Computed values

We ran r2SCAN+rVV10 on a gain peak (mostly the O-H stretch of OH bonded to Ru and Si) in the infrared difference spectrum (after less before, reacting groups only, field normal to the surface, 20 cm-1 line width) of the step O-Ru(C5H5)* + HCOOH → O-Ru(O2CH)* + CpH (earlier: RuCp2 binds at O-H and loses Cp as CpH) on α-cristobalite SiO2(101) with 4.9 single silanols per nm² (1.6 nm² cell) (remark: not checked against measurements; the product may have lower forms) and found that its height-matched single-line IR intensity gained per simulation cell is 43 km/mol.
When a gain peak (mostly the symmetric C-H stretch of CH3 bonded to N) in the infrared difference spectrum (after less before, reacting groups only, field normal to the surface, 20 cm-1 line width) of the step Hf(NMe2)4 → Hf(NMe2)3* + NMe2* on AlN(10-10) (bare) (0.9 nm² cell) is calculated with r2SCAN+rVV10 (remark: not checked against measurements; the product may have lower forms), the height-matched single-line IR intensity gained per simulation cell is 76 km/mol.